First-principles data

formula & case & theory & remark & smallest bond length d(Zn–O) [Å] & largest bond length d(Zn–O) [Å] & length of the Zn-O bond to the adsorbed species [Å] \\
\hline
amorphous InGaZnO₄ bearing 6.9 OH groups per square nanometer & surface Zn atom (bonded to 3 O, and to O of the adsorbate; 1.0 Å below the adsorbate-free surface's top heavy atom) beside the adsorbed product of the step O-Mg(C5H5)* + H2O → O-Mg(OH)* + CpH (earlier: MgCp2 binds at O-H and loses Cp as CpH), at a coverage of 0.86/nm² & r²SCAN+rVV10 & one small patch, and a learned potential made the glass; the surface is metastable, as it has a lower form; the product may have lower forms & 1.92 & 2.00 & 2.02 \\